* Cs4SrH6 [R-3c], (10-11) surface: DFT (r2SCAN) γ_surf 0.22 J/m2
* Ba8Sr23RuO32 [Pmmm]: DFT (r2SCAN) heat of formation -2.77 eV atom⁻¹
* sodium hydride(100) [Fm-3m, No. 225]: DFT (r2SCAN) ionization energy 4.41 eV
* Au3F8 [P2_1/c, No. 14]: r2SCAN+D4 (remark: the magnetic order is undecided) magnetization M 0.09 μB/atom
* Zn2Sn2SbAs3 [C2]: derived from HSE06, and from the study of doping limits (r2SCAN+rVV10, against HSE06's band edges) Fermi energy range ΔE_F between the two doping limits 1.04 eV
* LaAuSb [P6_3/mmc, No. 194]: DFT (r2SCAN) K_0 70 GPa
* Ag2CdGeTe2Se2 [C2]: r2SCAN+rVV10 crystallographic density D_x 5.91 g/cm3, energy relative to competing phases 33 meV atom⁻¹, E_coh per atom 3.00 eV atom⁻¹
* LaIrO3 [Pnma, No. 62]: DFT (r2SCAN) volume per atom 12.7 Å3/atom